{"compound": "Mg6O36TcV11", "space_group": "Cm", "method": "DFT (r2SCAN)", "volume [Å³/atom]": 11.2}
{"compound": "B6Dy5MoO18", "space_group": "P-3", "method": "DFT (r2SCAN)", "remark": "4f moments left out", "largest atomic moment [μB]": 1.78, "magnetisation [T]": 0.00, "lead of parallel spins over the best other order [meV per magnetic atom]": -2.7}
{"compound": "Lu4Hf2C5", "space_group": "C2/m", "system": "dilute O solute", "method": "DFT (r2SCAN)", "heat of solution of O on C's site [eV]": -6.45, "heat of solution of O on C's site at saturation [eV]": 0.15, "change of volume by one atom of O on C's site [Å³]": -4.6}
{"compound": "BaC12O6Ti15", "space_group": "C2/m", "method": "DFT (r2SCAN)", "net moment [μB/atom]": 0.00}